{"formula": "interstitial H at the Σ3 (112)[1-10] symmetric tilt grain boundary in diamond-cubic Si", "case": "most stable site, charge +1, one solute atom per 1.45 nm²", "xc": "DFT (r2SCAN)", "remark": "no finite-size charge correction", "shortest H-Si distance from the solute [Å]": 1.65, "atoms-in-molecules (AIM) charge of the H solute atom [e]": -0.70, "H solute Voronoi volume [Å^3]": 17.3}